formula  space group  theory  remark  total magnetic moment per atom [Bohr magnetons per atom]
Sc2FeIr5B2  P4/mbm  r²SCAN  -  0.46
BaMg2O3  Cmc2_1  r²SCAN  -  0.00
Cs3BAs2  C2/c  r²SCAN+rVV10  -  0.00
Bi2GeS4  R-3m  rev-vdW-DF2  -  0.00
LiAg4F5  I4  r²SCAN+rVV10  -  0.00
Sc4P3Te  P6_3/mmc  r²SCAN  -  0.00
BaCaVO(PO4)2  P2_1/c  r²SCAN+U  the magnetic order is undecided  0.07
GeTe2 (germanium ditelluride)  P-3m1  rev-vdW-DF2  -  0.00
Ta5Mo11  P4/mmm  r²SCAN  -  0.00
Hf6Co7Al16  Fm-3m  r²SCAN  -  0.22
α-PbO2-type magnesium hydride  -  r²SCAN  -  0.00
ZrNiSi  Pnma  r²SCAN  -  0.00